| crystal | system | functional | remark | C_Q(⁶⁷Zn) [MHz] |
|---|---|---|---|---|
| InGaZnO4 (amorphous, low density, 5.24 g/cm³) | Zn atom (bonded to 4 O at 1.87 to 2.14 Å), defect-free, quenched sample 3 | HSE06 on r2SCAN geometries | such values missed their lab check; a learned potential made the glass | 30.2 |